We ran vdW-DF-cx on Tl2Se [P-3m1] (remark: without LO-TO splitting) and found that its top optical phonon is 97 cm-1.

When PtTa7 [I4/mmm, no. 139] is calculated with DFT (PBEsol) (remark: without LO-TO splitting), the top optical phonon is 189 cm-1.